According to r²SCAN shifted to the HSE06 gap, OsAgCl₆ (space group P4₂/m, no. 84) has a long-wavelength refractive index of 2.37, an optical permittivity ε_opt of 5.60, a RI at 589 nm of 3.18, a long-wavelength Δn of 0.035, a Δn at 589 nm of 1.107 and a direct optical absorption onset E_onset at 1 μm⁻¹ of 1.74 eV.